An F atom (bonded to Si of the surface; one of 3 alike) of reacted NF3 (split into N (on Co and Si) and 3 × F (on Si)) on CoSi$_{2}$(111) without adsorbates, its outer trilayer consisting of one Co plane between two Si planes (coverage 0.91 per nm²) was studied in r2SCAN ΔSCF on r2SCAN+rVV10 geometries (remark: not checked against measurements; other products may be lower), where its BE(F 1s) + Φ(adsorbate-free surface) − BE(F 1s, F bonded to N in NF$_{3}$ gas) equals -4.69 eV, its F 1s BE shift, initial-state part (adsorbate-free surface WF added, reference: F bonded to N in gas-phase NF$_{3}$) equals -1.94 eV and its final-state contribution to the F 1s core-level shift relative to F bonded to N in gas-phase NF$_{3}$, with the work function of the adsorbate-free surface added equals -2.75 eV. A Ga atom (in C4H10Ga; bonded to 2 C, and to 2 O of the surface) of the adsorbed product of the step O-H* + GaEt3 → O-GaEt2* + C2H6 on (0001)-oriented α-Al$_{2}$O$_{3}$ with its surface hydroxylated to 15.3 bridging OH per nm² (coverage 0.73 per nm²) was studied in HSE06 ΔSCF on r2SCAN+rVV10 geometries (remark: not checked against measurements; the product may have lower forms), where its core-level Ga 2p3/2 binding-energy shift (relative to Ga bonded to 3 C in gaseous GaEt3) equals -2.03 eV. Within a mean-field microkinetic model on rev-vdW-DF2 (worse than guessing on published processes), three-step thermal ALD of Rh on the Rh(111) surface with sequential [RhCl(PF₃)₂]2, O₂ and H₂ exposures (doses: 10 Pa for 2 s then 100 Pa for 10 s then 100 Pa for 10 s, with 5 s purges) (remark: this model missed its lab check; the film may be impure; by-products leave only because the model's crowding weakens their binding; near this end, the cycles swing, perhaps falsely, and their mean is taken) is found to have a lower limit of the ALD temperature window (scanned from 50 to 400 °C) of 75 °C. the gas-phase dissociation S2⁺ → S⁺ + S (parent molecule: disulfur) was studied in ωB97M-V//ωB97X-D3(BJ) (remark: not checked against measurements), where its dissociation energy (T = 0 K) equals 5.55 eV. Within transition-state theory on r2SCAN+rVV10, the reaction Si-O + NH3 → Si-NH2 + H-O of one molecule with one Si-O bond in P2O5-SiO2 glass with an atomic ratio Si:P of 8:1 (model composition Si$_{32}$P$_{4}$O$_{74}$) (at one 1.65 Å bond picked for a low transition state, with the attacked Si bonded to 4 O, and the leaving O to 1 P and 1 Si at an angle of 153° to the bond) (remark: not checked against measurements; the glass is a bond-switching model; the highest of 2 saddles; rough, as the saddle's unstable mode wasn't resolved; no tunnelling or back reaction) is found to have a log10 of the attempt frequency in s⁻¹ at 25 °C, including the zero-point energy factor of 14.3, a log10 of the first-order rate constant in s⁻¹ at 400 °C for a molecule adjacent to the bond of 6.1, a log10 of the reaction rate per bond in s⁻¹ at 400 °C, in equilibrium with the gas at 1 bar of 1.3, a log10 of the attempt frequency in s⁻¹ at 400 °C, including the zero-point energy factor of 13.9, a log10 of the first-order rate constant in s⁻¹ at 900 °C for a molecule adjacent to the bond of 9.4 and a log10 of the reaction rate per bond in s⁻¹ at 900 °C, in equilibrium with the gas at 1 bar of 3.1. Within r2SCAN+rVV10//rev-vdW-DF2, the reaction Ti(N(CH3)2)4* → Ti(N(CH3)2)3* + N(CH3)2* on Si-terminated C54-TiSi2(111) (remark: this method puts whole depositions too far uphill) is found to have a reaction energy E$_{rxn}$, non-interacting separate adsorbates of -0.43 eV. the La-Pd compound LaPd$_{5}$ [P6/mmm, hexagonal] (r2SCAN structure) was studied in r2SCAN + Boltzmann transport with a constant mean free path (remark: not checked against measurements), where its [ρ(B) − ρ(0)]/ρ(0) (orbital, B ⊥ J, mean of three axes, Bλ = 100 T nm) equals 3.0 %, its [ρ(B) − ρ(0)]/ρ(0) (orbital, B ⊥ J, mean of three axes, Bλ = 1000 T nm) equals 61 %, its longitudinal orbital magnetoresistance Δρ/ρ at Bℓ = 100 T nm, averaged over three axes equals 1.6 % and its longitudinal orbital magnetoresistance Δρ/ρ at Bℓ = 1000 T nm, averaged over three axes equals 26 %. The coherent twin boundary through the anions on (111) in PbSe [Fm-3m] (repeated every 28 Å) was studied in HSE06 on r2SCAN geometries (remark: not checked against measurements), where its calculated narrowing of the energy gap E$_{g}$ equals 0.082 eV, its valence band maximum relative to that of the perfect crystal equals 0.039 eV, its conduction-band-edge shift with respect to the defect-free crystal, ΔE$_{CBM}$ equals -0.043 eV and its calculated E$_{g}$ without the fault equals 0.786 eV. Within harmonic transition-state theory on rev-vdW-DF2, AlH(CH$_{3}$)$_{2}$* dissociation to AlH(CH$_{3}$)* and CH$_{3}$* on Al–Sc-terminated Al$_{3}$Sc(111) with an adlayer of 16.4 Al atoms nm⁻² (1.16 nm² cell) (remark: this method missed its lab check on clean surfaces' barriers; the surface itself rearranges; the layer rearranges into a lower form than its reference; an adsorbed state may be short-lived; counts from the reactant's rearranged layer) is found to have a base-10 logarithm of the forward reaction rate constant in s⁻¹ at 200 °C of 7.3, a base-10 logarithm of the forward reaction rate constant in s⁻¹ at 300 °C of 8.1 and a base-10 logarithm of the forward reaction rate constant in s⁻¹ at 400 °C of 8.7. An O atom (bonded to 3 In at 2.05 to 2.21 Å) in amorphous In-Ga-Zn oxide (In:Ga:Zn = 10:1:1) (defect-free, quenched sample 3) was studied in DFT-r2SCAN (remark: such values missed their lab check; a learned potential made the glass), where its ¹⁷O quadrupolar coupling constant C_Q equals 5.73 MHz and its EFG asymmetry parameter η equals 0.86. Within PBEsol ΔSCF on r2SCAN+rVV10 geometries, a surface Ta atom (bonded to 5 N, and to F of the adsorbate; 0.5 Å below the adsorbate-free surface's top heavy atom; one of 2 alike) beside reacted XeF2 (split into Xe (on Ta) and 2 × F (on Ta)) on clean, distorted cubic TaN(100) surface (coverage 0.65 per nm²) (remark: its lab check passed, but had no case like this; the thin slab distorts; the surface is metastable, as it has a lower form; the slab is probably too thin, so it may be 0.4 eV off; its calibration, in a metal, may not carry over; other products may be lower) is found to have an E$_{B}$(Ta 4f7/2) (E$_{F}$ = 0, calibrated to one experimental line) of 24.10 eV. a freestanding 10-cation-layer (010) slab cleaved from bulk C2/m β-Ga$_{2}$O$_{3}$ (indexed on a 12.2 × 3.0 × 5.8 Å cell, with 2 NH3 taken up on each face per 69 Å² cell) was studied in r2SCAN+rVV10 (remark: not checked against measurements), where its average Bader charge on the cations of cation plane 1, counting inwards from the surface (mean of the two sides) equals 1.86 e, its average Bader charge on the cations of cation plane 2, counting inwards from the surface (mean of the two sides) equals 1.93 e, its average Bader charge on the cations of cation plane 3, counting inwards from the surface (mean of the two sides) equals 1.95 e, its average Bader charge on the cations of cation plane 4, counting inwards from the surface (mean of the two sides) equals 1.96 e and its average Bader charge on the cations of cation plane 5, counting inwards from the surface (mean of the two sides) equals 1.96 e. the hydrolytic cleavage of the Si-Si bond of Si(SiH$_{3}$)F$_{2}$-SiH$_{3}$ in liquid water (cluster model for Si) (3 further explicit waters, in pure water, associative path) was studied in ωB97M-V/SMD//B3LYP-D4 (remark: this method missed its lab check), where its ΔE$_{elec}$ of the reactant complex vs. separated reactants equals -31.0 kJ/mol, its electronic energy of the first saddle point (Si–O bond making with 2 H transfers) relative to the separated-reactant asymptote equals 3.4 kJ/mol, its electronic energy of adduct IM1 with respect to the separated reactants equals -25.4 kJ/mol, its second-transition-state electronic energy ΔE measured from the isolated reactants (Si–Si bond scission) equals 33.1 kJ/mol, its ΔE$_{elec}$ of INT2 (bond broken, new group on the center) vs. separated reactants equals 29.1 kJ/mol and its E$_{rel}$ of TS3 (3 H transfers, electronic energy, zero at isolated reactants) equals 35.2 kJ/mol. gaseous GaMe2(GeH3) (name: (germyl)dimethylgallium) was studied in ωB97X-D3(BJ), where its ZPE equals 2.573 eV. Within transition-state theory on ωB97M-V//r2SCAN+rVV10, the reaction N-H* + MoO2Cl2 → N-MoO2Cl* + HCl at a full inhibitor layer of 1,2-ethanedithiol (bound by ethanedithiol + NH2* → C2H5S2* + NH3; 3.4 per nm²) on amorphous Si$_{3}$N$_{4}$ film surface with NH$_{2}$ and NH site densities of 4.3 and 4.3 nm⁻², respectively (1.16 nm² cell, gas at 10 Pa) (remark: not checked against measurements; its edge-sharing tetrahedra may be unusually reactive; one patch of a glass that a learned potential made; the reference layer relaxed to a lower form; the slab has a lower form; with estimated vibrations) is found to have a log k (base 10, k in s⁻¹) for the surface reaction from the adsorbed state at 400 °C of 1.5. the reaction Mo(CH2CHCH2)(Cp)* → Mo(Cp)* + CH2CHCH2* on Mo(321) was studied in harmonic transition-state theory on optB88-vdW//rev-vdW-DF2 (remark: the same calculation in rev-vdW-DF2 missed its lab check on barriers), where its base-10 logarithm of the forward reaction rate constant in s⁻¹ at 200 °C equals 2.8, its base-10 logarithm of the forward reaction rate constant in s⁻¹ at 300 °C equals 4.8, its base-10 logarithm of the forward reaction rate constant in s⁻¹ at 400 °C equals 6.2 and its log10 of the reverse reaction rate per site in s⁻¹ at unit coverages and 300 °C equals 3.3. An O atom (bonded to 2 In and 1 Ga; 1.41 Å from the defect) at an O vacancy holding two H (charge +2; as one H on metal and a hydroxyl; the missing O was bonded to 3 In; nearest metals In at 2.0 Å, In at 2.1 Å, In at 2.3 Å, Zn at 3.1 Å and In at 3.2 Å) in InGaZnO$_{4}$ in the amorphous state was studied in DFT-r2SCAN (remark: such values missed their lab check; a learned potential made the glass), where its ¹⁷O quadrupolar coupling constant C_Q equals 3.05 MHz and its EFG asymmetry parameter η equals 0.23. A C atom (bonded to 3 H and C; one of 3 alike) of intact adsorbed tBuCOOH on amorphous HfO$_{2}$ with 6.7 OH groups/nm² (coverage 0.84 per nm²) was studied in r2SCAN+rVV10 (remark: one small patch, and a learned potential made the glass; at best metastable, as a reacted form is lower), where its bonded C–H distance equals 1.09 Å, its length of the C–C bond equals 1.54 Å and its height along the surface normal, measured from the adsorbate-free slab's topmost heavy atom equals -0.3 Å. the N-decorated Σ13 [$\bar{1}$11](431) symmetrical tilt boundary in fcc copper (interstitial, 1.02 solute atoms per nm²) was studied in PBEsol + Landauer transport (remark: the same calculation in r2SCAN missed its lab check on pure metals' clean boundaries; the solute changed the boundary's structure; may not be converged), where its segregation-induced change in GB specific resistance equals 0.123 fΩ m², its resistance-area product equals 0.264 fΩ m², its mean electron reflectance equals 23.4 % and its Landauer conductance per unit area equals 0.8869 ×10¹⁵ S/m². the gas-phase dissociation Zr(CF3)(OMe)3⁻ → Zr(CF3)(OMe)2 + OCH3⁻ was studied in ωB97M-V//ωB97X-D3(BJ) (remark: not checked against measurements), where its dissociation energy (T = 0 K) equals 3.70 eV. Within ωB97X-D3(BJ), the homogeneous gas-phase silylation step HfCl$_{4}$ + Si$_{2}$H$_{6}$ → Hf(SiH$_{3}$)Cl$_{3}$ + SiH$_{3}$Cl is found to have a r(Hf–Cl) of the reacting bond in the first reactant of 2.31 Å, a first-reactant Mayer bond order for the Hf–Cl bond that undergoes reaction of 1.17, a q(Hf) (Hirshfeld, reactant 1) of 0.66 e, a Si–Si distance of the second reactant's reacting bond of 2.33 Å, a Mayer bond order (MBO) of the second reactant's reacting Si–Si bond of 0.95 and a reaction-site Si charge in the second reactant from Hirshfeld population analysis of 0.2 e. Within transition-state theory on r2SCAN+rVV10, the reaction [C2H3O2]* + HfCp2Cl2 → Cl* + [C2H3O2]Hf(C5H5)2Cl* (HfCp2Cl2 = dichlorobis(cyclopentadienyl)hafnium) at a full inhibitor layer of acetic acid (bound by AcOH → C2H3O2* + ½ H2; 7.6 per nm²) on clean (0001) surface of ruthenium (1.57 nm² cell, gas at 10 Pa) (remark: not checked against measurements; from a constrained structure, not a true saddle; with estimated vibrations) is found to have an Arrhenius activation energy for reaction from the adsorbed state (250 °C) of 3.59 eV, a log10 of the pre-exponential factor for the reaction from the adsorbed state in s⁻¹ at 250 °C of 11.6, a log k (base 10, k in s⁻¹) for the surface reaction from the adsorbed state at 250 °C of -22.9 and a log10 of the reactive sticking probability at 250 °C of -37.1. the reaction SiClF* → SiCl* + F* on Si-terminated IrSi(011) (axes b < a < c) was studied in r2SCAN+rVV10//rev-vdW-DF2 (remark: not checked against measurements), where its reaction energy E$_{rxn}$, non-interacting separate adsorbates equals 0.09 eV. Ta(CH$_{3}$O)$_{4}$(a) → Ta(CH$_{3}$O)$_{3}$(a) + CH$_{3}$O(a) at the Si-terminated TaSi$_{2}$(10$\bar{1}$2) surface was studied in rev-vdW-DF2, where its d$_{TS}$(Ta-O), breaking bond equals 3.33 Å, its TS imaginary mode frequency with a frozen slab (absolute value) equals 138 cm⁻¹, its q$_{ads}$(TS), net Bader charge equals -0.96 e and its zero-point energy contribution to the forward activation barrier equals -0.01 eV.